First-principles data

formula; symmetry; case; method; E_vac − E_F [eV]; measured
Co(001) surface; Fm-3m, #225; d_slab = 5.2 Å; DFT-PBEsol; 4.85; Co (fcc, Fm-3m): work function 5 eV
MoO2 (molybdenum oxide); Fd-3m, #227; (001) facet, d_slab = 6.1 Å; BLYP; 4.78; MoO2 (P21/c): work function 5.9 eV (photoemission spectroscopy)